{"compound": "ClIO2Tl2", "space_group": "Pmm2, No. 25", "system": "(001) biaxial strain, ε = +2.4%", "method": "r²SCAN+D3(BJ)", "lattice constant a [Å]": 3.931, "lattice constant b [Å]": 4.263, "lattice constant c [Å]": 8.634, "density [g/cm³]": 6.923, "mean distance to the nearest neighbour [Å]": 2.429, "shortest distance from O to its first shell of neighbours [Å]": 2.237}
{"compound": "SnPt2S4Se2", "space_group": "P3m1", "system": "+3% uniaxial strain along [1-100]", "method": "r²SCAN+D3(BJ)", "lattice constant a [Å]": 3.714, "lattice constant c [Å]": 16.11, "density [g/cm³]": 6.988, "mean distance to the nearest neighbour [Å]": 2.483, "shortest distance from Se to its first shell of neighbours [Å]": 2.483, "longest distance from Se to its first shell of neighbours [Å]": 2.691}
{"compound": "Co2Sb2TiV", "space_group": "P-4m2, No. 115", "method": "r2SCAN", "lattice constant a [Å]": 4.119, "lattice constant c [Å]": 5.848, "density [g/cm³]": 7.703, "mean distance to the nearest neighbour [Å]": 2.525}
{"compound": "SrMgZnAl", "space_group": "F-43m", "system": "at 1.5 GPa", "method": "r2SCAN", "lattice constant a [Å]": 7.132, "density [g/cm³]": 3.740, "mean distance to the nearest neighbour [Å]": 3.088, "mean distance from the Sr site to its 8 nearest neighbours [Å]": 3.088}
{"compound": "BeZnSe2", "space_group": "P-4m2", "method": "r2SCAN", "lattice constant a [Å]": 3.815, "lattice constant c [Å]": 5.466, "density [g/cm³]": 4.850, "mean distance to the nearest neighbour [Å]": 2.309, "shortest distance from Zn to its first shell of neighbours [Å]": 2.428, "longest distance from Zn to its first shell of neighbours [Å]": 2.428}
{"compound": "LaPbSbO6", "space_group": "P312", "system": "+1% biaxial strain in the (11-20) plane", "method": "r2SCAN", "lattice constant a [Å]": 5.498, "lattice constant c [Å]": 5.232, "density [g/cm³]": 6.906, "mean distance to the nearest neighbour [Å]": 2.070, "shortest distance from Pb to its first shell of neighbours [Å]": 2.165, "longest distance from Pb to its first shell of neighbours [Å]": 2.181}
{"compound": "Zn2GeTe4", "space_group": "I-42m", "method": "HSE06", "lattice constant a [Å]": 6.161, "lattice constant c [Å]": 11.56, "density [g/cm³]": 5.404, "mean distance to the nearest neighbour [Å]": 2.619, "shortest distance from Zn to its first shell of neighbours [Å]": 2.665, "longest distance from Zn to its first shell of neighbours [Å]": 2.665}
{"compound": "AsGa5PSb3", "space_group": "R3m, No. 160", "method": "r2SCAN", "lattice constant a [Å]": 4.184, "lattice constant c [Å]": 51.20, "density [g/cm³]": 5.262, "mean distance to the nearest neighbour [Å]": 2.505, "shortest distance from Ga to its first shell of neighbours [Å]": 2.360, "longest distance from Ga to its first shell of neighbours [Å]": 2.660}
{"compound": "Y2SnSe4", "space_group": "C2/m", "method": "r2SCAN", "lattice constant a [Å]": 15.53, "lattice constant b [Å]": 4.145, "lattice constant c [Å]": 7.174, "density [g/cm³]": 4.886, "mean distance to the nearest neighbour [Å]": 2.843, "β of the conventional cell [°]": 115.6}
{"compound": "InN3Sc2", "space_group": "P-3m1, No. 164", "system": "(0001) biaxial strain, ε = -1.2%", "method": "r2SCAN", "lattice constant a [Å]": 3.201, "lattice constant c [Å]": 7.884, "density [g/cm³]": 5.857, "mean distance to the nearest neighbour [Å]": 2.252, "shortest distance from Sc to its first shell of neighbours [Å]": 2.236, "longest distance from Sc to its first shell of neighbours [Å]": 2.263}
{"compound": "Au6Hg2Pt3Zn", "space_group": "Cmm2, No. 35", "method": "r2SCAN", "lattice constant a [Å]": 4.099, "lattice constant b [Å]": 12.40, "lattice constant c [Å]": 8.132, "density [g/cm³]": 17.95, "mean distance to the nearest neighbour [Å]": 2.774, "shortest distance from Hg to its first shell of neighbours [Å]": 2.805}
{"compound": "Sc2TiPd3", "space_group": "P2/m", "method": "r2SCAN", "lattice constant a [Å]": 4.532, "lattice constant b [Å]": 3.231, "lattice constant c [Å]": 7.450, "density [g/cm³]": 7.298, "mean distance to the nearest neighbour [Å]": 2.708, "mean distance from Ti to its 8 nearest neighbours [Å]": 2.702}